DFT results

Formula  Symmetry  System  Method  Result
CsAsF$_6$  R-3, rhombohedral  cell parameters taken from CsSbF$_6$  DFT-PBE  mean distance to the nearest neighbour 1.979 Å; mean distance from the As site to its 6 nearest neighbours 1.791 Å
AsVSe2Te2  P2/m  on the lattice of SbVSe2Te2  PBE+D3(BJ)  mean distance to the nearest neighbour 2.595 Å; mean distance from the As site to its 6 nearest neighbours 2.745 Å
Hf3Nb4C3N4  Cm  +1% uniaxial strain along [010], other dimensions held  DFT-r2SCAN  mean distance to the nearest neighbour 2.212 Å; shortest distance from N to its first shell of neighbours 2.176 Å; longest distance from N to its first shell of neighbours 2.370 Å
Sr4Bi3  I-43d  +1.2% shear strain between [110] and [001]  DFT-PBE  mean distance to the nearest neighbour 3.411 Å; shortest distance from Bi to its first shell of neighbours 3.410 Å; longest distance from Bi to its first shell of neighbours 3.680 Å